With PBE, we obtain for hydrogen in copper with 50 ppm added titanium under an applied −1.5 GPa at 141 °C (remark: positive pressure is hydrostatic tension) a migration energy of 0.369 eV and an E_bind (trap) of 0.175 eV.
With our DFT code (LDA), we obtain for H in W–8 ppm Zr at 280 °C a migration energy of 0.152 eV, an E_bind (trap) of 0.215 eV, a log10 of the apparent diffusion coefficient in m²/s of -8.438 and a log₁₀[Φ/(mol m⁻¹ s⁻¹ Pa^(−1/2))] of -15.01.
With VASP (PBEsol), we obtain for H in Al with 100 ppm Y at 150 °C a migration energy of 0.170 eV, an E_bind (trap) of 0.282 eV, a log10 of the apparent diffusion coefficient in m²/s of -8.963 and a log₁₀[KS,app/(mol m⁻³ Pa^−½)] of -7.40.
Calculations on D in Pd with a vacancy concentration of 1000 ppm (180 °C, +0.8 GPa) with our DFT code (LDA) (remark: positive pressure is hydrostatic tension) yield a migration energy of 0.292 eV, an E_bind (trap) of 0.200 eV and a log10 of the apparent diffusion coefficient in m²/s of -10.27.
Calculations on H in Rh–2 ppm Pd at 150 °C with PBE yield a migration energy of 0.480 eV and an E_bind (trap) of 0.0287 eV.
With our DFT code (LDA), we obtain for H in Cu with 220 ppm Rh at 100 °C a migration energy of 0.406 eV, an E_bind (trap) of 0.154 eV, a log10 of the apparent diffusion coefficient in m²/s of -11.91 and a log₁₀[Φ/(mol m⁻¹ s⁻¹ Pa^(−1/2))] of -14.38.